Computed values

We ran HSE06 on the (001) face of ScPtGe in Pnma, #62 (3.7 Å thick) (remark: doubtful: it includes the strain energy of another functional's geometry) and found that its surface energy σ is 1.67 J/m2. When the (110) surface of Rh8Pt in I4/mmm (11.4 Å film) is calculated with HSE12s (remark: doubtful: it includes the strain energy of another functional's geometry), the surface energy σ is 2.79 J/m2. We ran HSE06 on the (110) surface of NiAu in P4/nmm (8.0 Å film) (remark: doubtful: it includes the strain energy of another functional's geometry) and found that its surface energy σ is 1.00 J/m2. When the (100) face of CaAu2GaGe in P4/nmm, #129 (4.3 Å thick) is calculated with r2SCAN, the surface energy σ is 0.78 J/m2. We ran r²SCAN+rVV10+SOC on the (010) surface of Ga2Al3As3Sb2 in Imm2 (8.3 Å film) (remark: doubtful: it includes the strain energy of another functional's geometry) and found that its surface energy σ is 0.79 J/m2. When the (101) face of BaGaSbF in P4/nmm, #129 (8.3 Å thick) is calculated with optB88-vdW (remark: doubtful: it includes the strain energy of another functional's geometry), the surface energy σ is 0.42 J/m2. We ran HISS on the (101) face of Zr2Sn in I4/mcm, #140 (6.6 Å thick) (remark: doubtful: it includes the strain energy of another functional's geometry) and found that its surface energy σ is 1.74 J/m2. We ran r²SCAN+D4 on the (100) face of CaMg2Zn9 in C2/m, #12 (4.2 Å thick) and found that its surface energy σ is 1.13 J/m2. We ran HSE06 on the (010) surface of Sr2ScZrO6 in P21/c (11.6 Å film) (remark: doubtful: it includes the strain energy of another functional's geometry) and found that its surface energy σ is 1.00 J/m2. We ran r2SCAN on the (110) face of VW2Si6 in I4/mmm, #139 (9.0 Å thick) and found that its surface energy σ is 2.36 J/m2. When the (010) face of ScAg2Zn in Cmcm, #63 (10.2 Å thick) is calculated with PBEsol, the surface energy σ is 1.11 J/m2. We ran r2SCAN on the (110) face of InAlS2 in C2/m, #12 (10.1 Å thick) (remark: doubtful: it includes the strain energy of another functional's geometry) and found that its surface energy σ is 0.65 J/m2. We ran r2SCAN on the (11-20) face of BaPtZn in P-6m2, #187 (4.4 Å thick) and found that its surface energy σ is 0.64 J/m2. We ran PBEsol on the (001) surface of Mn3Co2 in C2/c (5.8 Å film) (remark: doubtful) and found that its surface energy σ is 3.79 J/m2. We ran r²SCAN+rVV10 on the (010) face of ZrGeO4 in P2_1/c, #14 (4.7 Å thick) (remark: doubtful: it includes the strain energy of another functional's geometry) and found that its surface energy σ is 1.40 J/m2. We ran PET-OMat-S (machine-learned potential) on the (001) face of Mg2Y6C in C2/m, #12 (11.4 Å thick) and found that its surface energy σ is 0.73 J/m2. We ran r2SCAN on the (110) face of Ag8In2Sn in C2/m, #12 (8.1 Å thick) and found that its surface energy σ is 0.87 J/m2. When the (010) face of Ca3Ag2Ge4 in C2/m, #12 (6.5 Å thick) is calculated with HSE06 (remark: doubtful: it includes the strain energy of another functional's geometry), the surface energy σ is 0.84 J/m2. When the (110) face of MgScZr in I4mm, #107 (11.3 Å thick) is calculated with PBEsol, the surface energy σ is 1.43 J/m2. We ran PET-OMAD-S (machine-learned potential) on the (11-20) surface of Ru6Pt in R-3m (6.7 Å film) and found that its surface energy σ is 2.99 J/m2. We ran AM05 on the (10-10) face of CoNiAs in P-62m, #189 (10.4 Å thick) (remark: doubtful: it includes the strain energy of another functional's geometry) and found that its surface energy σ is 1.74 J/m2. We ran r2SCAN on the (110) face of SrAg3Ga2 in C2/m, #12 (4.1 Å thick) and found that its surface energy σ is 0.88 J/m2. When the (10-10) face of Ti3MoRh2 in P-3m1, #164 (11.3 Å thick) is calculated with PBEsol, the surface energy σ is 2.80 J/m2. When the (110) face of Ir2ZnAl in Fm-3m, #225 (10.6 Å thick) is calculated with PET-OMat-S (machine-learned potential), the surface energy σ is 1.92 J/m2. When the (11-20) face of In2Al2AsSb3 in P3m1, #156 (6.6 Å thick) is calculated with MACE-MPA-0 (machine-learned potential), the surface energy σ is 0.39 J/m2. We ran r²SCAN+D4+SOC on the (110) face of Rb2LiAlH6 in Fm-3m, #225 (11.3 Å thick) (remark: doubtful: it includes the strain energy of another functional's geometry) and found that its surface energy σ is 0.45 J/m2. When the (110) face of PbHfO3 in C2/m, #12 (11.2 Å thick) is calculated with PBEsol, the surface energy σ is 0.61 J/m2. We ran vdW-DF2 on the (001) face of LaRhGe2 in Cmcm, #63 (6.5 Å thick) (remark: doubtful: it includes the strain energy of another functional's geometry) and found that its surface energy σ is 0.71 J/m2. When the (111) face of Rb2ReI6 in Fm-3m, #225 (6.5 Å thick) is calculated with SevenNet-l3i5+D3(BJ) (machine-learned potential) (remark: not the ground state), the surface energy σ is 0.13 J/m2. We ran SevenNet-0 (machine-learned potential) on the (11-20) face of Hf2CN4 in P-3m1, #164 (3.5 Å thick) and found that its surface energy σ is 1.11 J/m2. We ran r2SCAN on the (0001) surface of Pd3AuBi6Sb2 in R-3 (7.9 Å film) (remark: doubtful: the cells may differ in a second way, such as a distortion that only some of them made, so their differences needn't come from the stated change) and found that its surface energy σ is 0.41 J/m2. When the (11-20) face of SrPdSb in P6_3/mmc, #194 (6.7 Å thick) is calculated with HSE06 (remark: doubtful: it includes the strain energy of another functional's geometry), the surface energy σ is 0.92 J/m2.